DFT results

Q: What does HSE06 give for Ba4N2HCl [R-3m]?
A: The Debye temperature (elastic) is 225.7 K.

Q: What does LDA give for BaIn2 [P6/mmm]?
A: The Debye temperature (elastic) is 188.6 K.

Q: What does PBEsol give for Ba3SrN4Br2 [P1]?
A: The Debye temperature (elastic) is 234.1 K.

Task: estimate the PBEsol result for GaAl3PSb3 [R3m].
Answer: Debye temperature (elastic) 295.3 K

Task: estimate the PBEsol result for Cd2PbZnSe4 [I-42m].
Answer: Debye temperature (elastic) 124.5 K

Task: estimate the PBEsol result for KIrSe2 [P-3m1].
Answer: Debye temperature (elastic) 257.2 K

Q: What does PBEsol give for ScAlTe3 [P2_1/m]?
A: The Debye temperature (elastic) is 164.2 K.

Task: estimate the PBEsol result for AuRhO2 [P6_3/mmc].
Answer: Debye temperature (elastic) 308.1 K

Q: What does r2SCAN give for Li3WO3F3 [R3]?
A: The Debye temperature (elastic) is 420.8 K.

Q: What does PBEsol give for CdP2 [Pna21]?
A: The Debye temperature (elastic) is 310.2 K.

Task: estimate the PET-OMAD-S (machine-learned potential) result for Na2Ag2Br3I [P4/mmm].
Answer: Debye temperature (elastic) 169.2 K

Task: estimate the PBEsol result for VPd2Au [P4/mmm].
Answer: Debye temperature (elastic) 304.8 K

Q: What does PBEsol give for LiAgIn2Se4 [I-4]?
A: The Debye temperature (elastic) is 182.3 K.

Task: estimate the PET-OMAD-S (machine-learned potential) result for Ga4AlAs5 [I-4m2].
Answer: Debye temperature (elastic) 320.0 K

Q: What does PBEsol give for VAu [P4/mmm]?
A: The Debye temperature (elastic) is 320.6 K.

Task: estimate the PBEsol result for IrRh [P-6m2].
Answer: Debye temperature (elastic) 392.5 K

Q: What does PET-MAD-S 1.6 (machine-learned potential) give for WTiZr2S8 [C2/m]?
A: The Debye temperature (elastic) is 314.7 K.

Q: What does PET-OMAD-S (machine-learned potential) give for InAl3P4 [Pm]?
A: The Debye temperature (elastic) is 417.3 K.

Q: What does PBEsol give for MoIr2Cu [P4/mmm]?
A: The Debye temperature (elastic) is 397.2 K.

Q: What does LDA give for La2AsTe [R-3m]?
A: The Debye temperature (elastic) is 258.9 K.

Q: What does PBEsol give for Ti2TaSb [P4/mmm]?
A: The Debye temperature (elastic) is 372.7 K.

Q: What does PBEsol give for Ca2ZnSn [P4/mmm]?
A: The Debye temperature (elastic) is 266.1 K.

Q: What does rev-vdW-DF2 give for Sn3Ge2C [I-4m2]?
A: The Debye temperature (elastic) is 267.1 K.

Q: What does SevenNet-l3i5 (machine-learned potential) give for IrRuPt2O8 [Immm]?
A: The Debye temperature (elastic) is 439.6 K.